DFT results

With DFT (r2SCAN), we obtain for trigonal ZrGe2O6 (P-31m) (under +6.75% shear between [11-20] and [0001]) an average nearest-neighbour interatomic distance of 1.893 angstrom, a shortest Zr–X distance (X in the first shell) of 2.052 angstrom and a longest Zr–X distance (X = first-shell neighbor) of 2.171 angstrom.